First-principles data

| Crystal | Space group | observed | Functional | Theoretical band gap [eV] |
|---|---|---|---|---|
| Zn2TeSe | I-42d, no. 122 | ZnSe0.5Te0.5 (alloy, F-43m): band gap 2.12 eV | HSE06+D3 | 2.37 |
| Ni6PtO8 | Fm-3m, no. 225 | - | r2SCAN+U+rVV10 | 2.80 |
| Nb3V5O20 | P4, no. 75 | - | r²SCAN | 1.76 |
| Ca3LaO4 | R-3m, no. 166 | - | r²SCAN | 0.00 |
| Zn5BeSe4Br4 | P-42m, no. 111 | - | G0W0 with spin-orbit coupling | 4.10 |
| BaIn4Te7 | P4/mbm | - | HSE | 0.49 |
| Ca7(CN2)3F8 | P21/m, no. 11 | - | r2SCANh | 4.82 |
| Ti2Co2Ir2BeZn | R-3m | - | r²SCAN | 0.00 |
| chalcopyrite copper aluminum telluride | - | band gap 2.06 eV | DD-r2SCANH with spin-orbit coupling | 2.20 |
| MgAl2SiP4 | Pmn21 | - | HSE | 2.44 |
| BaLaScZrO6 | Pmc21 | - | HSE | 5.13 |
| Cr20O29S | C2, no. 5 | - | r2SCAN+U | 2.69 |